Computed values

Within r2SCAN on r2SCAN+rVV10 geometries, reacted SF6 (split into F3S (on N), F (on N) and 2 × F (on Ga)) on clean GaN(10-10) (adsorbate coverage of 1.01 per nm²) (remark: other products may be lower) is found to have a shift of the vacuum level by the adsorbate (relative to the adsorbate-free surface) of 1.50 eV.

Within r2SCAN on r2SCAN+rVV10 geometries, intact adsorbed Zr(OiPr)4 on silanol-terminated SiO$_2$ (α-cristobalite, (101) face) with 4.9 single ≡Si–OH sites per nm² (adsorbate coverage of 0.61 per nm²) (remark: at best metastable, as a reacted form is lower) is found to have a shift of the vacuum level by the adsorbate (relative to the adsorbate-free surface) of -0.35 eV.

Within r2SCAN on r2SCAN+rVV10 geometries, reacted ZnMe2 (split into CH3ClZn (with Cl from the slab, with no bond to the surface) and CH3 (on Si)) on Si(100)-(2×1) with the dangling bond of every dimer atom saturated by one Cl (adsorbate coverage of 0.85 per nm²) (remark: other products may be lower) is found to have a shift of the vacuum level by the adsorbate (relative to the adsorbate-free surface) of -0.14 eV.

Within r2SCAN on r2SCAN+rVV10 geometries, the adsorbed product of the step O-H* + (O)2AlEt* → (O)3Al* + C2H6 (earlier: AlEt3 monomer binds at O-H and loses Et as C2H6, then the grafted group loses Et as C2H6 to another O-H) on hydroxylated α-Al$_2$O$_3$(0001) (15.3 bridging OH/nm²) (adsorbate coverage of 0.73 per nm²) (remark: the product may have lower forms) is found to have a shift of the vacuum level by the adsorbate (relative to the adsorbate-free surface) of 0.54 eV.

Intact adsorbed Ru(EtCp)2 on hydroxylated monoclinic HfO2(-111), with 2.3 terminal OH and 2.3 bridging OH per nm² (coverage 0.76 per nm²) was studied in r2SCAN on r2SCAN+rVV10 geometries, where its shift of the vacuum level by the adsorbate (relative to the adsorbate-free surface) equals -0.42 eV.